[rev-vdW-DF2] Hf2ZrTiSe8 (P2), +1.6% biaxial strain in the (100) plane: elastic strain energy = 4.513 meV atom⁻¹, avg. in-plane stress (+ = tension) = 1.962 GPa
[MACE-MPA-0+D3(BJ) (machine-learned potential)] SnIBr₂ (C2/m), -1% isotropic strain within the (001) plane: elastic strain energy = 0.527 meV atom⁻¹, avg. in-plane stress (+ = tension) = -0.206 GPa
[MEAM (force field)] Fe-Al compound Fe₅Al₃ (Im3̄m), +1% isotropic strain within the (001) plane: elastic strain energy = 1.225 meV atom⁻¹, avg. in-plane stress (+ = tension) = 1.608 GPa
[PET-OMat-S (machine-learned potential)] Ba₂CuO₃ (barium copper oxide) (Immm), +3.6% isotropic strain within the (001) plane: elastic strain energy = 16.81 meV atom⁻¹, avg. in-plane stress (+ = tension) = 3.953 GPa
[GGA-PBEsol] AuCoO2 (P63/mmc), -0.75% uniaxial strain along [0001]: elastic strain energy = 0.583 meV atom⁻¹, uniaxial stress σ (positive in tension) = -2.300 GPa
[EAM (force field)] L12 AgPt₃ (Pm3̄m), +0.5% [110] uniaxial strain: elastic strain energy = 0.219 meV atom⁻¹, uniaxial stress σ (positive in tension) = 0.922 GPa
[r²SCAN+rVV10] Nb-Ni-Al compound NbNi₂Al₈ (Immm), +3% isotropic strain within the (100) plane: elastic strain energy = 15.58 meV atom⁻¹, avg. in-plane stress (+ = tension) = 5.506 GPa
[GFN1-xTB (tight binding)] NiSi₂ (nickel silicide) (Fm3̄m), +1.5% biaxial strain in (001), no Poisson relaxation: elastic strain energy = 3.891 meV atom⁻¹, avg. in-plane stress (+ = tension) = 2.643 GPa
[r2SCAN meta-GGA] ordered Sn₀.₈Ge₀.₂Te (I4/mmm), +1.5% [001] uniaxial strain: elastic strain energy = 2.463 meV atom⁻¹, uniaxial stress σ (positive in tension) = 1.690 GPa
[PET-OMat-S (machine-learned potential)] ZnGa2Se4 (Fd-3m), -4.5% uniaxial strain along [110]: elastic strain energy = 10.15 meV atom⁻¹, uniaxial stress σ (positive in tension) = -3.297 GPa
[EAM (force field)] Ti2Cu3 (Cmcm), +1.5% shear strain between [001] and [100] (remark: doubtful: it relaxed to a cell whose proportions differ from the given one's by over 8%): elastic strain energy = 0.791 meV atom⁻¹, stress in shear = 1.199 GPa
[SevenNet-0 (machine-learned potential)] CaV₂O₆ (calcium vanadium oxide) (C2/m), -1.2% isotropic strain within the (001) plane (remark: doubtful: it relaxed to a cell whose proportions differ from the given one's by over 8%): elastic strain energy = 0.896 meV atom⁻¹, avg. in-plane stress (+ = tension) = -0.738 GPa
[MACE-MPA-0 (machine-learned potential)] TiMoTaC₃ (titanium molybdenum tantalum carbide) (P3m1), -2% [0001] uniaxial strain: elastic strain energy = 5.713 meV atom⁻¹, uniaxial stress σ (positive in tension) = -8.599 GPa
[r2SCAN meta-GGA] SnHgAgCuTe₄ (I4̄), +2.25% isotropic strain within the (001) plane: elastic strain energy = 7.115 meV atom⁻¹, avg. in-plane stress (+ = tension) = 1.627 GPa
[PET-OMat-S (machine-learned potential)] Mn-Pt compound Mn₃Pt₅ (P2/m), +1% biaxial strain in (001), no Poisson relaxation: elastic strain energy = 3.639 meV atom⁻¹, avg. in-plane stress (+ = tension) = 3.795 GPa
[r2SCAN meta-GGA] AuCuCs₂Cl₂Br₄ (I4/mmm), -1% [100] uniaxial strain: elastic strain energy = 0.234 meV atom⁻¹, uniaxial stress σ (positive in tension) = -0.214 GPa
[GGA-PBEsol] Sn₆GeSi₅ (P3m1), +1.5% biaxial strain in (112̄0), no Poisson relaxation: elastic strain energy = 4.241 meV atom⁻¹, avg. in-plane stress (+ = tension) = 1.903 GPa
[r2SCAN meta-GGA] Y3ScO6 (R-3), +4.5% uniaxial strain along [0001], other dimensions held: elastic strain energy = 17.16 meV atom⁻¹, uniaxial stress σ (positive in tension) = 8.826 GPa
[PET-OMat-S (machine-learned potential)] 2H-CuYO₂ (P6₃/mmc), -1.5% isotropic strain within the (0001) plane: elastic strain energy = 4.415 meV atom⁻¹, avg. in-plane stress (+ = tension) = -3.031 GPa
[r2SCAN meta-GGA] Mg2TiSiN4 (Pmn21), +1.5% biaxial strain in the (001) plane, other dimensions held: elastic strain energy = 6.086 meV atom⁻¹, avg. in-plane stress (+ = tension) = 5.827 GPa
[PET-OMAD-S (machine-learned potential)] Cr3Si-type PtTi₃, sheared by +0.75% between the [110] and [001] axes: elastic strain energy = 0.216 meV atom⁻¹, stress in shear = 0.585 GPa
[SevenNet-0 (machine-learned potential)] Ti₃Co₂NiSi₃ (titanium cobalt nickel silicide) (Cm), +1.5% isotropic strain within the (001) plane: elastic strain energy = 3.187 meV atom⁻¹, avg. in-plane stress (+ = tension) = 2.312 GPa
[PET-OMAD-S (machine-learned potential)] In3GaTe3Se (Cm), -1.5% uniaxial strain along [010]: elastic strain energy = 0.951 meV atom⁻¹, uniaxial stress σ (positive in tension) = -0.745 GPa
[r2SCAN meta-GGA] ordered Sn₀.₄Ge₀.₆S₀.₂Se₀.₈ (R3m), +2.4% isotropic strain within the (101̄0) plane: elastic strain energy = 3.968 meV atom⁻¹, avg. in-plane stress (+ = tension) = 1.108 GPa